{"compound": "ordered Al0.5Ga1.5Sn2O7", "space_group": "No. 1", "method": "DFT (PBEsol)", "hole mass (harmonic mean over directions) [m_e]": 1.393}
{"compound": "Ge8H26Al2N4", "space_group": "No. 2", "method": "r2SCAN+rVV10", "hole mass (harmonic mean over directions) [m_e]": 2.522}
{"compound": "LaBi2O4Cl", "space_group": "No. 123", "method": "PBEsol+D3(BJ)-ATM", "remark": "doubtful", "hole mass (harmonic mean over directions) [m_e]": 0.952}
{"compound": "BeGa2Te4", "space_group": "I-4", "method": "DFT (PBEsol)", "hole mass (harmonic mean over directions) [m_e]": 0.218}
{"compound": "C6H16O4P2", "space_group": "No. 2", "method": "rVV10", "remark": "doubtful", "hole mass (harmonic mean over directions) [m_e]": 1.614}
{"compound": "ordered ZrS1.5Se0.5", "system": "ultrathin sheet", "method": "r2SCAN meta-GGA", "hole mass (harmonic mean over directions) [m_e]": 0.254}
{"compound": "ordered AlAs0.75Sb0.25", "space_group": "No. 160", "system": "+1% uniaxial deformation along [0001]", "method": "N12", "hole mass (harmonic mean over directions) [m_e]": 0.256, "energy relative to the unstrained cell [meV/atom]": 0.872, "uniaxial stress, positive in tension [GPa]": 1.221}
{"compound": "K2HgGeSe4", "space_group": "I-42m", "method": "HSE12", "remark": "doubtful", "hole mass (harmonic mean over directions) [m_e]": 1.091}
{"compound": "SrGe2Br6", "space_group": "No. 12", "method": "r2SCAN+rVV10", "hole mass (harmonic mean over directions) [m_e]": 1.166, "median energy of the optical transitions [eV]": 5.657}
{"compound": "Pb5SnTe6", "space_group": "No. 12", "method": "r2SCAN meta-GGA", "hole mass (harmonic mean over directions) [m_e]": 0.116}
{"compound": "Li2InBS4", "space_group": "No. 82", "method": "WC", "remark": "doubtful", "hole mass (harmonic mean over directions) [m_e]": 1.153}
{"compound": "Li2RaTiSe4", "space_group": "I-42m", "method": "MS0", "hole mass (harmonic mean over directions) [m_e]": 0.825}
{"compound": "K3AlF6", "space_group": "I4/mmm", "method": "vdW-DF-cx", "remark": "doubtful", "hole mass (harmonic mean over directions) [m_e]": 6.155}
{"compound": "Rb2TaSBr5", "space_group": "No. 107", "system": "cell parameters taken from Cs2TaSBr5", "method": "HSE06 hybrid DFT", "remark": "doubtful", "hole mass (harmonic mean over directions) [m_e]": 1.682}
{"compound": "ordered Ge0.8Sn0.2S0.8Te0.2", "space_group": "No. 160", "method": "rev-vdW-DF2", "remark": "doubtful: the gap is so narrow that the bands may be inverted", "hole mass (harmonic mean over directions) [m_e]": 0.399}
{"compound": "Pb2ScTaO6", "space_group": "Pmm2", "method": "r2SCAN meta-GGA", "remark": "doubtful", "hole mass (harmonic mean over directions) [m_e]": 0.570}
{"compound": "C5H12N2S", "space_group": "No. 14", "system": "under 2 GPa pressure", "method": "rVV10", "remark": "doubtful: the cell isn't fully relaxed", "hole mass (harmonic mean over directions) [m_e]": 3.075}
{"compound": "ScSeF", "space_group": "No. 59", "method": "TASK", "remark": "doubtful", "hole mass (harmonic mean over directions) [m_e]": 0.516}
{"compound": "ordered SrSi0.5Ge0.5H6", "space_group": "No. 166", "system": "+2.4% (0001) biaxial strain", "method": "r2SCAN meta-GGA", "remark": "doubtful", "hole mass (harmonic mean over directions) [m_e]": 0.759}
{"compound": "LaCrO3 (lanthanum orthochromite)", "space_group": "No. 74", "method": "r2SCAN meta-GGA", "remark": "doubtful", "hole mass (harmonic mean over directions) [m_e]": 3.985}
{"compound": "Mo3SSe5", "space_group": "No. 8", "system": "ε_biax = +1.5% in the (001) plane, all other strains zero", "method": "rev-vdW-DF2", "hole mass (harmonic mean over directions) [m_e]": 0.960, "energy relative to the unstrained cell [meV/atom]": 3.119, "mean in-plane stress, positive in tension [GPa]": 1.768}
{"compound": "K2InScI6", "space_group": "R3", "method": "DFT (PBEsol)", "hole mass (harmonic mean over directions) [m_e]": 0.932}
{"compound": "IrN2", "space_group": "P21/c", "system": "+1% uniaxial strain along [010]", "method": "MS1", "hole mass (harmonic mean over directions) [m_e]": 0.392}
{"compound": "C2H12F6N6Ti", "space_group": "No. 12", "system": "+2.4% (001) biaxial strain", "method": "r2SCAN+D3(BJ)", "remark": "doubtful", "hole mass (harmonic mean over directions) [m_e]": 2.325}